First-principles data

| Compound | Symmetry | Case | Theory | Remark | A$_{iso}$(⁸⁹Y) [MHz] | Anisotropic ⁸⁹Y hyperfine parameter b (A∥ = a + 2b) [MHz] |
|---|---|---|---|---|---|---|
| bixbyite Y$_2$O$_3$ | - | Zn$_{\mathrm{Y}}$, charge +2, spin 3/2, on the Y site with 6 O at a mean 2.28 Å, about C3 symmetry, nucleus: Y with 6 O at 2.22 to 2.33 Å, 2.3 Å from the atom with the most spin, mean of 3 alike | r2SCAN on HSE06 geometries | a lower, rearranged state exists; the ground state is unsure; the isotropic part lacks core polarization | 2.24 | -0.22 |
| m-ZrO$_2$ | - | (N$_{\mathrm{O}}$–Y$_{\mathrm{Zr}}$) defect complex, charge +1, spin 1/2, on the O site with 3 Zr at a mean 2.09 Å, about C1 symmetry, nucleus: Y with 6 O at 2.17 to 2.32 Å and 1 N at 3.02 Å, part of the defect, 3.02 Å from the atom with the most spin | PBEsol on HSE06 geometries | the isotropic part lacks core polarization | -0.01 | -0.08 |
| polar orthorhombic HfO$_2$ | Pca2$_1$, no. 29 | Y$_{\mathrm{Hf}}$, charge 0, spin 1/2, about C1 symmetry, nucleus: Y with 7 O at 2.15 to 2.43 Å, part of the defect, 4.67 Å from the atom with the most spin | r2SCAN on HSE06 geometries | a lower, rearranged state exists; the defect's images may have set the spin's place; the electron may be partly the host's own; the isotropic part lacks core polarization | -2.27 | -1.77 |